We ran harmonic transition-state theory on optB88-vdW//rev-vdW-DF2 on the reaction Hf(cyclo[CCHCHCHCH])Cp(NH)* → HfCp(NH)* + cyclo[CCHCHCHCH]* on Hf/N-terminated HfN(100) (remark: the same calculation in rev-vdW-DF2 missed its lab check on barriers) and found that its log10 k_f(200 °C) in s⁻¹ is -0.4, its log10 k_f(300 °C) in s⁻¹ is 1.8, its log10 k_f(400 °C) in s⁻¹ is 3.4 and its log₁₀(k_−1/s⁻¹), reverse step, per site with θ = 1 for each reacting adsorbate, T = 300 °C is 9.6.

We ran rev-vdW-DF2 on adsorbed SiHOCH(CH3)2 on Si/Ti-terminated Ti5Si3(0001) (remark: the program warned about an electronic state) and found that its q_Bader(ads) is -0.87 e, its change in work function due to adsorption of one adsorbate per 1.44 nm² is -0.35 eV and its highest unscaled harmonic adsorbate frequency ω_max is 3024 cm-1.

We ran r2SCAN on HSE06 geometries on the point defect Co_La in hexagonal lanthanum oxide (#164) (charge 0, spin 2, about Cs symmetry, nucleus: La with 7 O at 2.33 to 2.76 Å, 3.34 Å from the atom with the most spin, mean of 2 alike) and found that its Voronoi spin population of the atom is 0.001 electrons.

We ran HSE06 ΔSCF on r2SCAN+rVV10 geometries on a surface Hf atom (bonded to 6 O, and to S of the adsorbate; 1.9 Å below the adsorbate-free surface's top heavy atom) beside reacted H2S (split into SH (on Hf) and H (on O)) on hydroxylated monoclinic HfO2(-111), with 2.3 terminal OH, 2.3 bridging OH and 2.3 H2O per nm² (coverage 0.76 per nm²) (remark: its lab check passed, but had no case like this; its calibration, in a metal, may not carry over; other products may be lower; less sure for a transition metal in a compound) and found that its E_B(Hf 4f7/2) (adsorbate-free surface E_vac = 0, calibrated to one experimental line) is 21.00 eV.

When a free-standing 0.94 nm diameter [100] nanowire of Cu3Al (Pmmn) (with the a axis shorter than b, 24 atoms per repeat, as Al6Cu18) is calculated with PBEsol on rescaled r2SCAN geometries (remark: not checked against measurements), the excess energy with respect to bulk at 0 K is 0.571 eV per atom and the excess energy per unit nominal surface area at 0 K is 1.79 J/m².

We ran DD-PBE0 on HSE06 geometries on the point defect Cr_Ga in zincblende gallium arsenide (charge 0, spin 3/2, about C3v symmetry, nucleus: As with 4 Ga at 2.45 to 2.46 Å, 6.18 Å from the atom with the most spin, mean of 6 alike) (remark: rough, as it's sensitive to the k-mesh) and found that its ⁷⁵As nuclear quadrupole coupling constant is -9.74 MHz.

We ran HSE06 on r2SCAN+rVV10 geometries on monoclinic (P21/c) ZrO2 with Gd on 12.5% of the cation sites and F on 6.25% of the anion sites (stress-free, one quasi-random Zr28Gd4O60F4 cell) (remark: not checked against measurements) and found that its ΔE vs. Pca2_1 is -50.3 meV per formula unit.

We ran RPBE//rev-vdW-DF2 on SiH3N(CH3)2 adsorbed on Si-terminated tetragonal MoSi2(112) precovered with 3.6 (Cp) per nm² (slab area 1.65 × 10⁻¹⁴ cm² per cell) (remark: the same calculation in rev-vdW-DF2 missed its lab check on clean surfaces; the search may have missed a lower arrangement of the layer; the clean surface's cell may differ in width; it binds differently on the clean surface) and found that its weakening of adsorption relative to the clean surface (positive if weaker) is 0.58 eV.

When gaseous MoCl2(PMe3) (name: dichloro(trimethylphosphine)molybdenum) is calculated with CCSD(T)//ωB97X-D3(BJ) (remark: not checked against measurements), the ionisation energy (vertical) is 7.35 eV, the ionization energy (adiabatic) is 6.93 eV and the electron affinity at the fixed neutral geometry is 0.66 eV.

When AlEt3 adsorbed on fluorinated bixbyite In2O3(111), with 3.4 bridging F per nm² (associative (non-dissociative) adsorption at 0.56 nm⁻²) is calculated with r2SCAN+rVV10 (remark: not checked against measurements; counts from the monomer, though the vapour can be largely dimers; at best metastable, as a reacted form is lower in r2SCAN+rVV10), the E_ads (negative for stable adsorption) is -2.29 eV.

When an unsupported (101) thin film of I41/amd anatase TiO2 with a thickness of 6 metal-atom layers (2×1, no adsorbates, 1 Mg_Ti + 1 V_O / 39 Å², dopants in the outermost cation layer) is calculated with r2SCAN+rVV10 (remark: not checked against measurements), the solution energy (taking up rock-salt MgO and giving off rutile TiO2) is 0.735 eV per Mg and the change in vacuum-level discontinuity on dopant incorporation (surface near the dopants minus remote surface) is -0.51 eV.

We ran r2SCAN+rVV10//rev-vdW-DF2 on TaI5 adsorbed on Si-terminated TaSi2(10-12) precovered with 7.9 Cl per nm² (1.53 nm² cell) (remark: the same calculation in rev-vdW-DF2 missed its lab check on clean surfaces; the surface itself rearranges; the layer rearranges into a lower form than its reference; an adsorbed state may be short-lived; may include a further rebuilding of the surface) and found that its adsorption energy (negative values indicate binding) is -0.63 eV.

When the La_Zr–Sr_Hf complex in ordered Hf0.5Zr0.5O2 (#7) (polar orthorhombic phase, Hf and Zr in alternate (001) planes, charge 0, spin 1/2, about C1 symmetry, nucleus: Hf with 7 O at 2.06 to 2.23 Å, 3.19 Å from the atom with the most spin) is calculated with PBEsol on HSE06 geometries (remark: the defect's images may have set the spin's place), the Voronoi spin population of the atom is -0.005 electrons.

We ran DD-PBE0 on HSE06 geometries on a defect pair of a vanadium-for-Si substitution and a F interstitial defect in 4H-silicon carbide (4H polytype, charge -1, spin 1/2, on the hexagonal site of Si, about Cs symmetry, nucleus: Si with 1 F at 1.88 Å and 4 C at 1.91 to 1.94 Å, 3.08 Å from the atom with the most spin, mean of 2 alike) (remark: a mean over unlike nuclei or directions) and found that its Voronoi spin population of the atom is 0.009 electrons.

We ran r2SCAN on Sc on Al's site next to interstitial H in wurtzite AlN (P63mc) (net spin 1 μB at charge 0 and 0 μB at charge -1) (remark: one charge is never the lowest (negative U); such values missed their lab check) and found that its relaxation energy in charge state 0, from the equilibrium geometry of charge state -1 is 0.89 eV, its electron–phonon coupling strength (Huang–Rhys factor) in charge state 0, from the geometry of charge state -1 is 14, its ħΩ (charge 0, 0/-1 configuration coordinate) is 56 meV, its relaxation energy in charge state -1, from the equilibrium geometry of charge state 0 is 1.17 eV, its electron–phonon coupling strength (Huang–Rhys factor) in charge state -1, from the geometry of charge state 0 is 16 and its ħΩ (charge -1, 0/-1 configuration coordinate) is 67 meV.

When a Ga atom (bonded to 5 O; 3.43 Å from the defect) at an O vacancy holding one H (charge +1; as H on metal; the missing O was bonded to 2 In and 2 Ga; nearest metals Ga at 2.1 Å, In at 2.2 Å, Ga at 2.4 Å, In at 2.9 Å and In at 3.4 Å) in In-Ga-O in the amorphous phase (In:Ga at. ratio 1:1) is calculated with r2SCAN (remark: such values missed their lab check; a learned potential made the glass; the structure isn't a minimum in HSE06), the nuclear quadrupole coupling constant C_Q of ⁷¹Ga is 7.2 MHz and the electric-field-gradient (EFG) asymmetry η is 0.33.